DFT results

transition-state theory on ωB97M-V//r2SCAN+rVV10 predicts that the reaction [C4H8O]* + Ru(tmm)(CO)3 → [C4H8O]Ru(tmm)(CO)2* + CO (Ru(tmm)(CO)3 = tricarbonyl(trimethylenemethane)ruthenium) at a full inhibitor layer of butanal (bound by butanal → C4H8O*; 0.9 per nm²) on amorphous Si3N4 with 4.3 NH2 and 4.3 NH per nm² (1.16 nm² cell, gas at 10 Pa) (remark: not checked against measurements; a spectator ligand has slipped on or left its metal; its edge-sharing tetrahedra may be unusually reactive; one patch of a glass that a learned potential made; the slab has a lower form; with estimated vibrations) has a log10 of the net rate per site in s⁻¹ at 150 °C, ignoring competing reactions of -26.0, a log10 of the net rate per site in s⁻¹ at 250 °C, ignoring competing reactions of -21.1 and a log10 of the net rate per site in s⁻¹ at 350 °C, ignoring competing reactions of -17.7. PBE0-D3(BJ) gives the gas-phase reaction Zr(SiH3)(OMe)3 → Zr(SiH3)(OMe)2 + OMe (remark: not checked against measurements) a bond dissociation enthalpy at 298 K of 478.9 kJ/mol and a ΔS_rxn at 298 K and 1 bar of 171 J/(mol K). ωB97M-V//ωB97X-D3(BJ) predicts that gaseous Ir(dmae) (name: (2-dimethylaminoethoxo)iridium) has an Ir(5d) character of the hole left by vertical ionisation of 79 %, an O(2p) character of the hole left by vertical ionisation of 15 % and a r_rms of the orbital vacated on vertical ionisation of 1.4 Å. r2SCAN gives an O atom (bonded to 1 In, 1 Ga and 2 Zn; to 1 In, 1 Ga and 3 Zn without the defect; 3.41 Å from the defect) at an O vacancy (charge +2; the missing O was bonded to 1 In and 2 Ga; nearest metals Ga at 2.6 Å, In at 2.7 Å, Ga at 2.8 Å, Zn at 3.3 Å and Ga at 3.3 Å) in amorphous In-Ga-Zn-O (In:Ga:Zn = 2:1:2) (remark: not checked against measurements; a learned potential made the glass; without the cell's charged background, about 0.2 eV higher per unit of positive charge; with the core hole its sign may differ) an O 1s BE shift (initial state only) vs. mean O BE of the defect-free film of -0.37 eV and an initial-state O 1s core-level shift (CLS) from the same atom's binding energy in the pristine structure of 0.15 eV. r2SCAN gives hexagonal TaN (P-6m2, hexagonal) (structure type WC, [0001] tensile test at a constant 8 GPa confining pressure, otherwise relaxed, stress and strain zeroed after hydrostatic loading) (remark: past the first instability in r2SCAN) a volume change at 32.5% tensile strain of 26.1 %, a volume change at 35% tensile strain of 28.1 % and a volume change at 37.5% tensile strain of 29.5 %. rev-vdW-DF2 predicts that SiF3CH3 adspecies on the Si termination of NiSi2(111) (remark: this method missed its lab check on binding energies) has a Gibbs adsorption energy within the harmonic approximation at 200 °C and 10 Pa of 0.86 eV, a Gibbs adsorption energy within the harmonic approximation at 300 °C and 10 Pa of 1.09 eV and a Gibbs adsorption energy within the harmonic approximation at 400 °C and 10 Pa of 1.30 eV. LAK on r2SCAN geometries gives an In atom (bonded to 5 O; 2.92 Å from the defect) at interstitial H (charge -1; as H on metal; nearest metals In at 1.9 Å, In at 2.0 Å, Ga at 2.6 Å, In at 2.9 Å and Ga at 3.4 Å) in amorphous indium gallium oxide with an atomic In:Ga ratio of 1:1 (remark: such values missed their lab check, which had only other elements; a learned potential made the glass; usually not the lowest form at this charge; includes a lasting rearrangement of the glass) a ¹¹⁵In NMR quadrupolar coupling parameter C_Q of 334 MHz. collision-limit rate theory on ωB97M-V//ωB97X-D3(BJ) gives the gas-phase ligand-exchange reaction ZrCl4 + Al(C2H5)3 → Zr(C2H5)Cl3 + Al(C2H5)2Cl (remark: not checked against measurements; no saddle was found, and the real rate may be far lower) a base-10 logarithm of an upper limit to the limiting high-pressure rate constant k_∞ in cm³ molecule⁻¹ s⁻¹ at 100 °C of -9.6, a base-10 logarithm of an upper limit to the limiting high-pressure rate constant k_∞ in cm³ molecule⁻¹ s⁻¹ at 200 °C of -9.6, a base-10 logarithm of an upper limit to the limiting high-pressure rate constant k_∞ in cm³ molecule⁻¹ s⁻¹ at 300 °C of -9.5 and a base-10 logarithm of an upper limit to the limiting high-pressure rate constant k_∞ in cm³ molecule⁻¹ s⁻¹ at 400 °C of -9.5. PBEsol gives hexagonal In2Bi (P6_3/mmc, hexagonal) (r2SCAN-optimized geometry) (remark: without dispersion, so weakly bound layers or chains may lie too far apart) a ballistic-limit conductance per cross-sectional area, current crossing the (0001) plane of 0.541 ×10¹⁵ S/m², a ballistic-limit conductance per cross-sectional area, current crossing the (10-10) plane of 0.543 ×10¹⁵ S/m², a ballistic-limit conductance per cross-sectional area, current crossing the (11-20) plane of 0.568 ×10¹⁵ S/m² and a ballistic-limit conductance per cross-sectional area, current crossing the (10-11) plane of 0.585 ×10¹⁵ S/m². r2SCAN+rVV10 gives the reaction SiH3* → SiH2* + H* (decomposition of an adsorbed fragment; the group's H moves to a surface C atom that is two bonds from its site) at two neighbouring atoms of a step's edge (C-SiH3 and bare C) on otherwise H-covered 4H-SiC(0001) with bilayer steps (2.62 nm² cell) a H-C bond length of the newly formed bond in the product of 1.10 Å. HSE06+rVV10 on r2SCAN+rVV10 geometries gives an Au adatom on a free-standing 1H-MoS2 monolayer with a single top-side S vacancy, biaxially stretched by 4% (remark: the same calculation in r2SCAN+rVV10 missed its lab check) a maximum binding energy over all sites, relative to the free atom (positive = bound) of 3.85 eV, a saddle-point energy for passing through, measured from the free-atom limit of -0.36 eV, an energy relative to an adatom on the pristine sheet at its deepest site of -3.02 eV and an energy of the penetration transition state referenced to the adatom on the pristine sheet of 0.47 eV. PBE0-D3(BJ)/SMD//B3LYP-D4 predicts that the aqueous oxidation of the Si-Si bond of SiH(OH)-SiH2 in the ring SiH(OH)(SiH2)4 (a cluster model of amorphous silicon) by H2O2 (multistep oxidation in 1 M etchant with 3 extra explicit solvent waters) (remark: this method missed its lab check) has a ΔG‡(25 °C, largest rise from reactants or any earlier minimum) of 72.4 kJ/mol and a log10 of the per-bond transition state theory rate in s⁻¹ at 25 °C in 1 M etchant of 0.1. LAK on r2SCAN geometries gives an O atom (of a hydroxyl; neighbours In at 2.12 Å (which has 5 O), In at 2.14 Å (5 O); H at 0.981 Å; 0.98 Å from the defect) at interstitial H (charge +1; as a hydroxyl; nearest metals In at 2.6 Å, In at 2.7 Å, In at 2.7 Å, Zn at 2.9 Å and Ga at 3.0 Å) in amorphous In-Ga-Zn oxide (In:Ga:Zn = 3:1:2) (remark: such values missed their lab check; a learned potential made the glass; the structure isn't a minimum in HSE06) a ¹⁷O QCC (C_Q) of 6.19 MHz and an asymmetry parameter η of the electric field gradient tensor of 0.74. ωB97M-V//ωB97X-D3(BJ) predicts that the gas-phase dissociation NO3⁺ (in loosely held pieces) → NO2⁺ + O (parent molecule: the neutral radical of the nitrato ligand) (remark: not checked against measurements) has a dissociation energy at 0 K of 0.22 eV. transition-state theory on rev-vdW-DF2//r2SCAN+rVV10 predicts that the ligand transfer F* + Ga(CH3)3 → CH3* + GaF(CH3)2, which hands CH3 to a top Hf atom (originally bonded to 5 F and 3 O) on fluorinated monoclinic HfO2(-111), with 18.3 F per nm² (1.31 nm² cell) (remark: r2SCAN+rVV10 missed its lab check on barriers; a lower path may exist; the products lie above the transition state; the starting site has a lower form; the surface is metastable, as it has a lower form) has a log10 of the reaction rate per free site (s⁻¹) from the gas at 1 Torr and 150 °C of -4.7, a log10 of the reaction rate per free site (s⁻¹) from the gas at 1 Torr and 250 °C of -3.9, a log10 of the reaction rate per free site (s⁻¹) from the gas at 1 Torr and 350 °C of -3.4, a log10 of the unimolecular rate constant in s⁻¹ at 150 °C, adsorbed state to transition state of 3.1, a log10 of the unimolecular rate constant in s⁻¹ at 250 °C, adsorbed state to transition state of 4.6 and a log10 of the unimolecular rate constant in s⁻¹ at 350 °C, adsorbed state to transition state of 5.6. RPBE on r2SCAN geometries predicts that one impact of a neutral 25 eV Ne atom on Cu(111) without adsorbates (normal impact on a slab at 0 K, aimed 0.1 Å away from the topmost Cu, with a top Cu atom 0.10 Å off the incident axis and another Cu, 2.1 Å deep, 1.36 Å off it, taken when the force acting on the projectile is strongest) (remark: not checked against measurements; the pseudopotentials make the closest collision's repulsion too low; one trajectory, not a mean) has a system potential energy measured from that of the unperturbed target and the free projectile of 20.14 eV. transition-state theory on r2SCAN+rVV10 (no better than guessing on published processes) predicts that the initial uptake of bis(ethylcyclopentadienyl)ruthenium after the inhibitor 2,2,6,6-tetramethyl-3,5-heptanedione (enol) (100 Pa; a full layer wherever it stays) on clean Ru(0001) vs. amorphous SiO2 with 4.1 OH/nm² (precursor pressure of 10 Pa) (remark: this method missed its lab check on sticking probabilities; first steps on ideal surfaces, not a film's selectivity; one patch of a glass that a learned potential made; the slab has a lower form; this approach missed its lab check on selectivity; uptake on Ru(0001) is rough; uptake on SiO2 may be too low) has a log10 of the uptake rate ratio of Ru(0001) to SiO2 at 250 °C of 19.3 and a log10 of the uptake rate ratio of Ru(0001) to SiO2 at 350 °C of 16.1. transition-state theory on optB88-vdW//r2SCAN+rVV10 predicts that HfCl4 adsorbed on a full inhibitor layer of isopropanol (bound by iPrOH → C3H7O* + ½ H2; 4.0 per nm²) on bare W(110) (1.48 nm² cell, gas at 10 Pa) (remark: not checked against measurements; it binds more strongly between the inhibitors; rates may be too high at low temperature; with estimated vibrations) has a log10 of the equilibrium fractional coverage by the intact molecule at 250 °C, ignoring reactions of -8.7. r2SCAN on PBEsol geometries predicts that randomly placed Al vacancies in Ru2Al3 (I4/mmm) (6.0 per 100 lattice sites, or 10% of the Al sites) has a N(E_F) of 0.46 states/(eV atom). r2SCAN predicts that polar orthorhombic (Pca21) HfO2 with Ta on 12.5% of the cation sites and N on 6.25% of the anion sites (zero stress, one Hf28Ta4O60N4 SQS supercell, coherent switching, oxygen moving across the cation planes, Pbcm pathway) (remark: not checked against measurements) has a switching barrier E_b of 160.2 meV per formula unit, an energy difference between the reversed and initial states at fixed dopant positions of 4.5 meV per formula unit and a P_s = ΔP/2 along the c axis of 69.1 μC cm⁻². scalar-relativistic r2SCAN predicts that a neutral Ne atom interacting with a neutral Tc atom in vacuum (lowest electronic state found, interaction energy divided by the bare nuclear Coulomb repulsion) (remark: not checked against measurements; r2SCAN's free Tc atom has a configuration that isn't the lowest in CCSD(T)) has a screening function at r = 1.4 Å of 0.00288, a screening function at r = 1.5 Å of 0.00206, a screening function at r = 1.6 Å of 0.00152, a screening function at r = 1.8 Å of 0.000769, a screening function at r = 2 Å of 0.000388 and a screening function at r = 2.2 Å of 0.000203. r2SCAN+rVV10 gives a neutral Ge atom on Ga's site in H-covered GaN(0001)-2×2 with N adatoms (1.05 nm² cell) (remark: the polar slab has an unscreened field) a mean length of the Ge atom's bonds to the host (in the top atomic layer (a covered site)) of 1.85 Å, a mean length of the Ge atom's bonds to the host (in the top atomic layer (a site that bears an adatom)) of 2.06 Å, a mean Ge–host bond length d_avg at a site in the third atomic layer of 1.87 Å and a mean length of the Ge atom's bonds to the host (in the fifth atomic layer) of 1.87 Å. PW6B95-D3(BJ)//ωB97X-D3(BJ) predicts that the gas-phase reaction HN(CH3)2 + cyclo[OSiH2OSiH2OSiH2] → CH3N(CH3)SiH2OSiH2OSiH2OH (second reactant: a molecular model of a siloxane ring of three Si; surface modeled: silica) (remark: not checked against measurements) has an activation enthalpy at 298 K relative to the separated reactants on the singlet surface of 85.6 kJ/mol. r2SCAN predicts that an O atom (bonded to 3 In and 1 Ga at 1.84 to 2.34 Å) in amorphous In-Ga-Zn oxide (In:Ga:Zn = 2:2:1) (defect-free, quenched sample 7) (remark: such values missed their lab check; a learned potential made the glass) has a ¹⁷O QCC (C_Q) of -2.38 MHz and an asymmetry parameter η of the electric field gradient tensor of 0.88.